Simulation summary

| crystal | system | method | remark | number density of defects degrading the 300 K lattice thermal conductivity by 10% [cm⁻³] | number density of defects degrading the 300 K lattice thermal conductivity by 50% [cm⁻³] |
|---|---|---|---|---|---|
| 4H-silicon carbide | substitutional As on the C site, 4H structure, h site of the C sublattice, defect charge +1, scattering by free carriers omitted, mean over directions | r²SCAN + T-matrix and Boltzmann transport | this method missed its lab check on dopants that give free carriers; the defect's scattering is probably a little low | 2.9e+18 | 6.5e+19 |